## Mg6ZnGa2 (P-62m)
DFT-r2SCAN results
volume: 19.4 Å³/atom

## trigonal BiBrSe (P3m1, No. 156)
rVV10 results
volume: 32.2 Å³/atom

## tetragonal AtLaO (P4/nmm, No. 129)
PET-MAD-S 1.6+D3(BJ) (machine-learned potential) results
volume: 27.1 Å³/atom

## orthorhombic FeN<sub>2</sub> (Pnnm, No. 58)
MACE-MPA-0 (machine-learned potential) results
remark: doubtful: it relaxed to a cell whose proportions differ from the given one's by over 8%
volume: 7.9 Å³/atom